Calculated properties

argentous oxide [Cmcm]
functional: r2SCAN shifted to the HSE06 gap
calculated onset above band gap: 1.15 eV
onset of direct absorption at 10 per μm: 2.37 eV
direct absorption at 589 nm: 2.9 per μm
efficiency of an ideal solar cell 0.5 μm thick by direct absorption: 7.1 %